{"formula": "RbSn2(PO4)3", "sg": "R-3", "case": "Sn vacancy, site 6c at 0 0 0.34", "xc": "r2SCAN with HSE06 band edges", "charge-state transition level (-3/-4) referenced to the VBM [eV]": 4.50, "charge-state transition level (-3/-4) under the CBM [eV]": 1.20}
{"formula": "phosphorus pentoxide", "sg": "Fdd2", "case": "interstitial Cu", "xc": "DD-RSH-CAM", "charge-state transition level (+2/+1) referenced to the VBM [eV]": 5.20, "charge-state transition level (+2/+1) under the CBM [eV]": 5.56, "charge-state transition level (+1/-1) referenced to the VBM [eV]": 7.50, "charge-state transition level (+1/-1) under the CBM [eV]": 3.26}
{"formula": "BaCaMgSbP", "sg": "Cmc2_1", "case": "Mg-site Al", "xc": "r2SCAN+rVV10 with HSE06 band edges", "charge-state transition level (+1/0) referenced to the VBM [eV]": 1.28, "donor ionization energy (+1/0) [eV]": 0.02}
{"formula": "ferroelectric orthorhombic hafnium oxide", "case": "native O interstitial", "xc": "DFT-r2SCAN", "remark": "the host may rearrange around O_i(+2)", "charge-state transition level (+2/0) referenced to the VBM [eV]": 0.09}
{"formula": "aluminum tantalate", "sg": "C2/m", "case": "Al-on-Ta antisite defect", "xc": "DFT-HSE06", "charge-state transition level (+1/-1) referenced to the VBM [eV]": 1.69, "charge-state transition level (+1/-1) under the CBM [eV]": 4.05, "charge-state transition level (-1/-2) referenced to the VBM [eV]": 2.68, "charge-state transition level (-1/-2) under the CBM [eV]": 3.06}
{"formula": "Pb4O(BO3)(PO4)", "sg": "P2_1/c", "case": "O-site C, Wyckoff position 4e at (0.21, 0.72, 0.16)", "xc": "DFT-HSE06", "charge-state transition level (+4/+3) referenced to the VBM [eV]": 1.73, "charge-state transition level (+4/+3) under the CBM [eV]": 2.18, "charge-state transition level (-1/-2) referenced to the VBM [eV]": 2.07, "charge-state transition level (-1/-2) under the CBM [eV]": 1.84}
{"formula": "ZnGaON", "sg": "Pca2_1", "case": "N-on-O antisite defect", "xc": "DFT-HSE06", "remark": "further charges may be stable", "acceptor ionization energy (0/-1) [eV]": 0.86, "charge-state transition level (0/-1) under the CBM [eV]": 1.82}
{"formula": "β-Ga2O3", "sg": "C2/m", "case": "N on O's site next to Ti on Ga's site", "xc": "DFT-HSE06", "charge-state transition level (+2/+1) referenced to the VBM [eV]": 1.38, "charge-state transition level (+2/+1) under the CBM [eV]": 2.80, "charge-state transition level (+1/0) referenced to the VBM [eV]": 1.75, "donor ionization energy (+1/0) [eV]": 2.43}
{"formula": "DyBi2O4I", "sg": "P4/mmm", "case": "Bi vacancy defect", "xc": "DFT-HSE06", "remark": "4f levels left out", "charge-state transition level (+1/0) referenced to the VBM [eV]": 0.47, "donor ionization energy (+1/0) [eV]": 1.70, "charge-state transition level (0/-3) referenced to the VBM [eV]": 0.58, "charge-state transition level (0/-3) under the CBM [eV]": 1.59}
{"formula": "digallium pentatelluride", "sg": "Cmc2_1", "case": "interstitial H", "xc": "DFT-HSE06", "charge-state transition level (+1/-1) referenced to the VBM [eV]": 0.67, "charge-state transition level (+1/-1) under the CBM [eV]": 0.57}
{"formula": "beta-silicon nitride", "case": "interstitial O", "xc": "PBE0", "charge-state transition level (+1/0) referenced to the VBM [eV]": 0.46}
{"formula": "ZrSiO4", "sg": "I41/amd", "case": "Al on Si's site next to Al on Si's site", "xc": "DFT-HSE06", "charge-state transition level (0/-2) referenced to the VBM [eV]": 1.16, "charge-state transition level (0/-2) under the CBM [eV]": 5.29}